DFT results

Crystal & Case & Functional & Remark & Result \\
\hline
gas-phase reaction RuCpEt(CO)2 + NH3 → RuEt(NH2)(CO)2 + CpH & - & transition-state theory on PBE0-D3(BJ)//ωB97M-V & not checked against measurements; the saddle lies below the separated products; the barrier from the reactants' complex may be much higher & common logarithm of the pseudo-unimolecular rate constant in s⁻¹ at 200 °C with the co-reactant at 100 Pa -14.4; common logarithm of the pseudo-unimolecular rate constant in s⁻¹ at 300 °C with the co-reactant at 100 Pa -11.5; common logarithm of the pseudo-unimolecular rate constant in s⁻¹ at 400 °C with the co-reactant at 100 Pa -9.5 \\
gas-phase reaction SnMe(NMe2)3 + H2O → Sn(NMe2)3(OH) + CH4 & - & transition-state theory on PBE0-D3(BJ) & not checked against measurements; the barrier from the reactants' complex may be much higher & common logarithm of the pseudo-unimolecular rate constant in s⁻¹ at 200 °C with the co-reactant at 100 Pa -11.9; common logarithm of the pseudo-unimolecular rate constant in s⁻¹ at 300 °C with the co-reactant at 100 Pa -9.4; common logarithm of the pseudo-unimolecular rate constant in s⁻¹ at 400 °C with the co-reactant at 100 Pa -7.7 \\
gas-phase reaction HfF4 + H2S → HfF3(SH) + HF & - & transition-state theory on r²SCAN-D4//PBE0-D3(BJ) & not checked against measurements; the saddle lies below the separated products; the barrier from the reactants' complex may be much higher & common logarithm of the pseudo-unimolecular rate constant in s⁻¹ at 200 °C with the co-reactant at 100 Pa -2.2; common logarithm of the pseudo-unimolecular rate constant in s⁻¹ at 300 °C with the co-reactant at 100 Pa -0.5; common logarithm of the pseudo-unimolecular rate constant in s⁻¹ at 400 °C with the co-reactant at 100 Pa 0.1 \\
gas-phase reaction Ru(EtCp)Me(CO)2 + NH3 → Ru(EtCp)(NH2)(CO)2 + CH4 & - & transition-state theory on r²SCAN-D4//PBE0-D3(BJ) & not checked against measurements; the barrier from the reactants' complex may be much higher & common logarithm of the pseudo-unimolecular rate constant in s⁻¹ at 200 °C with the co-reactant at 100 Pa -19.7; common logarithm of the pseudo-unimolecular rate constant in s⁻¹ at 300 °C with the co-reactant at 100 Pa -15.8; common logarithm of the pseudo-unimolecular rate constant in s⁻¹ at 400 °C with the co-reactant at 100 Pa -13.0 \\
the gas-phase reaction Sc(OiPr)3 + H2O → Sc(OH)(OiPr)2 + iPrOH & - & transition-state theory on r²SCAN-D4//PBE0-D3(BJ) & not checked against measurements; the saddle lies below the separated products; the reactants first form a complex; the barrier from the reactants' complex may be much higher & common logarithm of the pseudo-unimolecular rate constant in s⁻¹ at 400 °C with the co-reactant at 100 Pa 6.7 \\
the gas-phase reaction Ca(Me-amd)2 + H2O → Ca(OH)(Me-amd) + HMe-amd & Me-amd: N,N'-dimethylacetamidinato & transition-state theory on ωB97M(2)//PBE0-D3(BJ) & not checked against measurements; the saddle lies below the separated products; the reactants first form a complex; the barrier from the reactants' complex may be much higher & common logarithm of the pseudo-unimolecular rate constant in s⁻¹ at 200 °C with the co-reactant at 100 Pa 4.8; common logarithm of the pseudo-unimolecular rate constant in s⁻¹ at 300 °C with the co-reactant at 100 Pa 5.5; common logarithm of the pseudo-unimolecular rate constant in s⁻¹ at 400 °C with the co-reactant at 100 Pa 6.1 \\
gas-phase reaction WBr6 + H2 → WHBr5 + HBr & - & transition-state theory on CCSD(T)//ωB97M-V & not checked against measurements & common logarithm of the pseudo-unimolecular rate constant in s⁻¹ at 200 °C with the co-reactant at 100 Pa -5.7; common logarithm of the pseudo-unimolecular rate constant in s⁻¹ at 300 °C with the co-reactant at 100 Pa -3.9; common logarithm of the pseudo-unimolecular rate constant in s⁻¹ at 400 °C with the co-reactant at 100 Pa -2.7 \\
gas-phase reaction SiH(NMe2)3 + NH3 → SiH(NH2)(NMe2)2 + HNMe2 & - & transition-state theory on CCSD(T)//PBE0-D3(BJ) & not checked against measurements; the barrier from the reactants' complex may be much higher & common logarithm of the pseudo-unimolecular rate constant in s⁻¹ at 200 °C with the co-reactant at 100 Pa -11.0; common logarithm of the pseudo-unimolecular rate constant in s⁻¹ at 300 °C with the co-reactant at 100 Pa -8.8; common logarithm of the pseudo-unimolecular rate constant in s⁻¹ at 400 °C with the co-reactant at 100 Pa -7.3 \\
gas-phase reaction SiH2(NMe2)2 + HF → SiHF(NMe2)2 + H2 & - & transition-state theory on CCSD(T)//PBE0-D3(BJ) & not checked against measurements; the barrier from the reactants' complex may be much higher & common logarithm of the pseudo-unimolecular rate constant in s⁻¹ at 200 °C with the co-reactant at 100 Pa -9.7; common logarithm of the pseudo-unimolecular rate constant in s⁻¹ at 300 °C with the co-reactant at 100 Pa -7.7; common logarithm of the pseudo-unimolecular rate constant in s⁻¹ at 400 °C with the co-reactant at 100 Pa -6.2 \\
the gas-phase reaction MoCl5 + H2O → MoCl4(OH) + HCl & - & transition-state theory on r²SCAN-D4//PBE0-D3(BJ) & not checked against measurements; the barrier from the reactants' complex may be much higher & common logarithm of the pseudo-unimolecular rate constant in s⁻¹ at 200 °C with the co-reactant at 100 Pa 1.8; common logarithm of the pseudo-unimolecular rate constant in s⁻¹ at 300 °C with the co-reactant at 100 Pa 2.0; common logarithm of the pseudo-unimolecular rate constant in s⁻¹ at 400 °C with the co-reactant at 100 Pa 2.1 \\
gas-phase reaction SeH2 + H2O → SeH(OH) + H2 & - & transition-state theory on ωB97M(2)//PBE0-D3(BJ) & not checked against measurements; the barrier from the reactants' complex may be much higher & common logarithm of the pseudo-unimolecular rate constant in s⁻¹ at 200 °C with the co-reactant at 100 Pa -38.0; common logarithm of the pseudo-unimolecular rate constant in s⁻¹ at 300 °C with the co-reactant at 100 Pa -30.7; common logarithm of the pseudo-unimolecular rate constant in s⁻¹ at 400 °C with the co-reactant at 100 Pa -25.6 \\
gas-phase reaction La(dmap)3 + H2O → La(OH)(dmap)2 + Hdmap & dmap: 1-dimethylamino-2-propoxo & transition-state theory on ωB97M-V//PBE0-D3(BJ) & not checked against measurements; the saddle lies below the separated products; the reactants first form a complex; the barrier from the reactants' complex may be much higher & common logarithm of the pseudo-unimolecular rate constant in s⁻¹ at 200 °C with the co-reactant at 100 Pa 4.5; common logarithm of the pseudo-unimolecular rate constant in s⁻¹ at 300 °C with the co-reactant at 100 Pa 5.4; common logarithm of the pseudo-unimolecular rate constant in s⁻¹ at 400 °C with the co-reactant at 100 Pa 6.1 \\
gas-phase reaction SiH2Cl2 + H2O → SiHCl2(OH) + H2 & - & transition-state theory on r²SCAN-D4//PBE0-D3(BJ) & not checked against measurements; the barrier from the reactants' complex may be much higher & common logarithm of the pseudo-unimolecular rate constant in s⁻¹ at 200 °C with the co-reactant at 100 Pa -10.5; common logarithm of the pseudo-unimolecular rate constant in s⁻¹ at 300 °C with the co-reactant at 100 Pa -8.2; common logarithm of the pseudo-unimolecular rate constant in s⁻¹ at 400 °C with the co-reactant at 100 Pa -6.5 \\
gas-phase reaction Ru(acac)3 + H2O → Ru(OH)(acac)2 + Hacac & acac: acetylacetonato & transition-state theory on r²SCAN-D4//PBE0-D3(BJ) & not checked against measurements; the saddle lies below the separated products; the barrier from the reactants' complex may be much higher & common logarithm of the pseudo-unimolecular rate constant in s⁻¹ at 200 °C with the co-reactant at 100 Pa -7.5; common logarithm of the pseudo-unimolecular rate constant in s⁻¹ at 300 °C with the co-reactant at 100 Pa -5.8; common logarithm of the pseudo-unimolecular rate constant in s⁻¹ at 400 °C with the co-reactant at 100 Pa -4.6 \\
gas-phase reaction AlEt2Cl + HF → AlEtFCl + C2H6 & - & transition-state theory on r²SCAN-D4//PBE0-D3(BJ) & not checked against measurements; the reactants first form a complex; the barrier from the reactants' complex may be much higher & common logarithm of the pseudo-unimolecular rate constant in s⁻¹ at 200 °C with the co-reactant at 100 Pa 6.4; common logarithm of the pseudo-unimolecular rate constant in s⁻¹ at 300 °C with the co-reactant at 100 Pa 5.8; common logarithm of the pseudo-unimolecular rate constant in s⁻¹ at 400 °C with the co-reactant at 100 Pa 5.4 \\
gas-phase reaction RuF3 + SiH4 → RuHF2 + SiH3F & - & transition-state theory on CCSD(T)//PBE0-D3(BJ) & not checked against measurements; the reactants first form a complex; oxidative addition wasn't searched; at the collision or kT/h limit & common logarithm of the pseudo-unimolecular rate constant in s⁻¹ at 200 °C with the co-reactant at 100 Pa 6.9 \\